ThCd2 (P6/mmm), (10-11) surface, 13.3 Å film | r2SCAN (remark: doubtful) | electronic DOS in a window of about ±0.2 eV centered on the Fermi energy 0.758 states/eV per atom
HfTi3Si4 (Pmc21) | MGGAC | electronic DOS in a window of about ±0.4 eV centered on the Fermi energy 0.339 states/eV per atom
CrCo$_{2}$Zn$_{2}$ (#139), neutral point defect $\mathrm{V_{Zn}}$, 25-atom cell | BLYP | electronic DOS in a window of about ±0.4 eV centered on the Fermi energy 0.852 states/eV per atom
La$_{2}$Pd$_{6}$Sn (10-11) surface (#164), 11.6 Å film | r2SCAN+D3(BJ)-ATM | electronic DOS in a window of about ±0.2 eV centered on the Fermi energy 0.515 states/eV per atom
Mg2La3Au3Sn (Amm2), (010) surface, 6.5 Å film | HISS | work function φ 2.9 eV
TiCuAu$_{8}$ (#12) | r2SCAN | mass density 16.70 g/cm3 | mean NN distance 2.818 Å | lattice parameter a 9.103 Å | cell length b 4.008 Å | lattice parameter c 9.198 Å | conventional unit cell angle β 91.07 °
TiCoAl2 (R-3m), (11-20) surface, 8.3 Å film | r2SCAN | E$_{surf}$ 1.5 J/m2
ScInGaN$_{3}$ (#156), point defect $\mathrm{Y_{Sc}}$ (site 2 of 2), 1 in 6 | r2SCAN | lattice parameter a 3.428 Å | lattice parameter c 16.48 Å | mean dopant-site bond length (CN = 4) 2.217 Å | change in cell volume per atom 1.449 %
LaFeCN (100) surface (#129), 9.0 Å film | PBEsol | work function φ 3.1 eV
Al$_{2}$S$_{2}$Se (#109), neutral point defect $\mathrm{V_{Al}}$, 40-atom cell | r2SCAN (remark: doubtful) | computed largest spacing between adjacent energy levels near the Fermi level 1.537 eV
Zr$_{2}$MoB$_{6}$ (#191), point defect $\mathrm{Ti_{Zr}}$, 1 in 12 | PBEsol | lattice parameter a 5.359 Å | lattice parameter c 3.427 Å | mean dopant-site bond length (CN = 12) 2.448 Å | change in cell volume per atom -0.870 %
PdAu$_{2}$Sn$_{4}$ (010) surface (#12), 10.4 Å film | vdW-DF3-opt2 | work function φ 4.7 eV
Zr$_{10}$AlSnSb$_{4}$ (#5) | r2SCAN+SOC | electronic DOS in a window of about ±0.4 eV centered on the Fermi energy 0.677 states/eV per atom
Na$_{2}$SrO$_{2}$ (11-20) surface (#164), 11.2 Å film | WC (remark: doubtful: it includes the strain energy of another functional's geometry) | E$_{surf}$ 0.8 J/m2
La$_{4}$Cd$_{2}$Zn$_{2}$SbP$_{3}$O$_{4}$ (#42) | MACE-MPA-0 (machine-learned potential) | mean atomic volume 20 Å3/atom
AgCu$_{2}$GaS$_{4}$ (#31), point defect $\mathrm{Cd_{Ga}}$, 1 in 4 | r2SCAN | lattice parameter a 7.602 Å | cell length b 6.471 Å | lattice parameter c 6.355 Å | mean dopant-site bond length (CN = 4) 2.510 Å | change in cell volume per atom 1.495 %